As measured, GeBiSbTe4 (trigonal, R-3m) has a band gap of 0.2 eV. According to HSE06, GeBiSbTe4 (space group R3m, #160) has a calculated direct gap Eg,dir of 0.428 eV.
According to LDA, tellurium at the bromine position (Te_Br) in SbSeBr (space group Pnma, #62) (1 in 8) (remark: doubtful: the moment doesn't fit the electron count, so bands are partly filled on this k-mesh) has a net magnetic moment of the simulation cell (spin only) of 0.677 μB and a maximum site-projected spin moment of 0.159 μB.